Simulation summary

Compound & Symmetry & System & Method & Remark & Energy relative to its best terrace site [eV] \\
\hline
Al & Fm-3m, No. 225 & atomic oxygen adsorbed on the (111) surface, non-reconstructed (332) vicinal, 13.1 Å terraces between close-packed type-B steps with triangular microfacets, O occupying fcc hollows at the step, each binding 2 terrace and 1 step-bottom Al, O–O spacing 8.5 Å along the step & RPBE on rescaled PBEsol geometries & not checked against measurements & 0.11 \\
Cu & Fm-3m, No. 225 & atomic iodine adsorbed on the (111) surface, I* on the fcc site in the middle of the terrace (CN = 3 to terrace Cu), one adsorbate per 7.6 Å step length, non-reconstructed (332) vicinal slab, 11.7 Å terraces, close-packed B-step with a triangular microfacet & r2SCAN+rVV10 on rescaled PBEsol geometries & not checked against measurements & 0.01 \\